Simulation summary

N12 predicts that the (001) surface of Ca3TaN3 (Cmcm) (12.7 Å film) (remark: doubtful: it includes the strain energy of another functional's geometry) has a surface energy of 0.78 J/m2.
r²SCAN+D3(BJ) gives the trigonal MgSc3In2(10-10) surface (P-3m1, no. 164) (8.6 Å slab) a surface energy of 1.47 J/m2.
PET-MAD-S 1.6 (machine-learned potential) gives the tetragonal YRe4Si2(0 0 1) surface (P42/mnm, no. 136) (4.1 Å slab) a surface energy of 3.01 J/m2.
PET-OMat-S (machine-learned potential) predicts that the cubic BaPtGa(0 0 1) surface (P213, no. 198) (13.6 Å slab) has a surface energy of 0.62 J/m2.
HSE06 predicts that the cubic MnRhCoSi(1 1 0) surface (F-43m, no. 216) (8.1 Å slab) (remark: doubtful: it includes the strain energy of another functional's geometry) has a surface energy of 1.93 J/m2.
MACE-MPA-0 (machine-learned potential) predicts that the (110) surface of TiGeO4 (C2/m) (3.5 Å film) has a surface energy of 0.43 J/m2.
HSE06 gives the cubic NaTl2AlF6(1 1 0) surface (Fm-3m, no. 225) (11.7 Å slab) a surface energy of 0.29 J/m2.
r²SCAN+D3(BJ)-ATM predicts that the (010) surface of Mo6Ag (Fmmm) (6.6 Å film) has a surface energy of 2.91 J/m2.